Simulation summary

TlBS3 (space group P2_1/c, no. 14) by r2SCAN meta-GGA -> energy spacing of the two uppermost valence bands 0.06 eV
TiZn16 (space group Cmcm, no. 63) by r2SCAN meta-GGA -> partial DOS of Ti 3d states at EF per eV and Ti atom 1.14, partial DOS of Zn 3d states at EF per eV and Zn atom 0.006
InSnF3 (space group Cm, no. 8) by r2SCAN+rVV10 shifted to the HSE06 gap -> calculated energy difference ΔE (absorption onset minus band gap) 0.97 eV, direct optical absorption onset E_onset at 10 μm⁻¹ 3.51 eV, direct contribution to the absorption coefficient at 589 nm 0.00 per μm, ideal solar cell efficiency η (thickness L = 0.5 μm, direct absorption) 1.0 %
LaIrAl (space group Pbcm, no. 57) by r2SCAN meta-GGA -> Al 3p electron count per atom (filled states) 2.1, mean energy of the filled aluminum 3p states measured from the Fermi level -3.18 eV